{"formula": "alpha-germanium monotelluride", "sg": "R3m, no. 160", "case": "Au in an interstitial position (Au_i)", "xc": "hybrid DFT (HSE06)", "closest gold–germanium distance, charge state -1 [angstrom]": 2.43}